Computed values

PBEsol on HSE06 geometries run on m-zirconia, pair made of a substitutional F impurity at the O site and a substitutional La impurity at the Zr site, charge +1, spin 1/2, on the O site with 3 Zr at a mean 2.09 Å, about C1 symmetry, nucleus: Zr with 7 O at 2.03 to 2.47 Å, 2.06 Å from the atom with the most spin (remark: a lower, rearranged state exists) finished: quadrupole interaction constant eQV_zz/h for zirconium-91 = 28.4 MHz, spin-up minus spin-down electron count in the atom's Voronoi cell = -0.010 electrons